Calculated properties

| Crystal | Space group | System | Functional | Remark | Result |
|---|---|---|---|---|---|
| alpha-GeTe | R3m | Hf on Ge's site | DD-RSH-CAM | further charges may be stable | charge-state transition level (2+/+) referenced to the VBM 0.56 eV; charge-state transition level (2+/+) under the CBM 0.00 eV; charge-state transition level (+/0) referenced to the VBM 0.56 eV; charge-state transition level (+/0) under the CBM 0.00 eV |
| La2MgNiO6 | R-3, no. 148 | La-site vacancy | r²SCAN with HSE06 band edges | further charges may be stable | charge-state transition level (2−/3−) referenced to the VBM 1.03 eV; charge-state transition level (2−/3−) under the CBM 1.65 eV |
| CdCs2Se8Sn3 | P212121, no. 19 | N on the Se site, 4a site at (0.02, 0.11, 0.74) | r²SCAN+rVV10 with HSE06 band edges | further charges may be stable | charge-state transition level (0/−) referenced to the VBM 1.02 eV; charge-state transition level (0/−) under the CBM 1.00 eV |
| MgO (magnesium oxide) | - | O self-interstitial | r²SCAN with HSE06 band edges | further charges may be stable | charge-state transition level (+/0) referenced to the VBM 0.87 eV; charge-state transition level (+/0) under the CBM 5.67 eV; charge-state transition level (0/2−) referenced to the VBM 5.02 eV; charge-state transition level (0/2−) under the CBM 1.52 eV |
| CuZnGaSe3 | Cm | Mg on Ga's site | r²SCAN with HSE06 band edges | - | charge-state transition level (0/−) referenced to the VBM 0.32 eV; charge-state transition level (0/−) under the CBM 0.88 eV |
| Cs3DyS6Tb2 | C2/m, no. 12 | Mg on the Dy site | DFT-HSE06 | further charges may be stable; 4f levels left out | charge-state transition level (+/−) referenced to the VBM 0.73 eV; charge-state transition level (+/−) under the CBM 2.26 eV |
| BaTi4O9 | Pmmn | F on O's site, site 4e at 0.25 0.6 0.94 | DFT-HSE06 | further charges may be stable | charge-state transition level (+/0) referenced to the VBM 3.81 eV; charge-state transition level (+/0) under the CBM 0.63 eV |
| AlInTe3 | Cc, no. 9 | Te-on-In antisite | DFT-HSE06 | further charges may be stable | charge-state transition level (2+/+) referenced to the VBM 0.22 eV; charge-state transition level (2+/+) under the CBM 1.38 eV; charge-state transition level (+/0) referenced to the VBM 0.34 eV; charge-state transition level (+/0) under the CBM 1.27 eV; charge-state transition level (0/−) referenced to the VBM 0.49 eV; charge-state transition level (0/−) under the CBM 1.11 eV |
| GaNbO4 (gallium niobate) | C2/m, no. 12 | Nb-on-Ga antisite | DD-RSH-CAM | further charges may be stable | charge-state transition level (2+/+) referenced to the VBM 4.47 eV; charge-state transition level (2+/+) under the CBM 2.03 eV; charge-state transition level (+/0) referenced to the VBM 5.14 eV; charge-state transition level (+/0) under the CBM 1.37 eV; charge-state transition level (0/−) referenced to the VBM 5.60 eV; charge-state transition level (0/−) under the CBM 0.90 eV |
| double perovskite NdO6Sr2Ta | - | Ta-site vacancy | DD-RSH-CAM | 4f levels left out | charge-state transition level (3−/5−) referenced to the VBM 3.27 eV; charge-state transition level (3−/5−) under the CBM 3.38 eV |
| CO5Sr3 | I4/mcm, no. 140 | O-site vacancy, Wyckoff 16l, x/a = 0.12, y/b = 0.62, z/c = 0.33 | DFT-HSE06 | - | charge-state transition level (2+/0) referenced to the VBM 3.43 eV; charge-state transition level (2+/0) under the CBM 3.15 eV; charge-state transition level (0/−) referenced to the VBM 5.81 eV; charge-state transition level (0/−) under the CBM 0.77 eV |
| sillimanite (Al2O5Si) | - | interstitial H atom | DD-RSH-CAM | - | charge-state transition level (+/−) referenced to the VBM 6.42 eV; charge-state transition level (+/−) under the CBM 3.13 eV |
| BeCd3Se4 | P-43m, no. 215 | Cd-site vacancy | DFT-HSE06 | further charges may be stable | charge-state transition level (2+/0) referenced to the VBM 0.52 eV; charge-state transition level (2+/0) under the CBM 1.60 eV; charge-state transition level (0/2−) referenced to the VBM 1.02 eV; charge-state transition level (0/2−) under the CBM 1.10 eV |
| Mg3SeTe2 | Cc, no. 9 | I on the Te site, 4a site at (0.39, 0.25, 0.64) | r²SCAN+rVV10 with HSE06 band edges | - | charge-state transition level (+/0) referenced to the VBM 3.15 eV; charge-state transition level (+/0) under the CBM 0.05 eV |
| Pt2SiSnTi2 | Pm, no. 6 | Si-site vacancy, 1a site at (0.25, 0, 0.24) | DFT-HSE06 | - | charge-state transition level (−/2−) referenced to the VBM 0.89 eV; charge-state transition level (−/2−) under the CBM 0.55 eV; charge-state transition level (2−/3−) referenced to the VBM 1.04 eV; charge-state transition level (2−/3−) under the CBM 0.40 eV; charge-state transition level (3−/4−) referenced to the VBM 1.26 eV; charge-state transition level (3−/4−) under the CBM 0.18 eV |
| M-yttrium tantalate | - | Mg on the Y site | DD-RSH-CAM | - | charge-state transition level (3+/2+) referenced to the VBM 1.77 eV; charge-state transition level (3+/2+) under the CBM 5.21 eV; charge-state transition level (2+/−) referenced to the VBM 1.81 eV; charge-state transition level (2+/−) under the CBM 5.17 eV |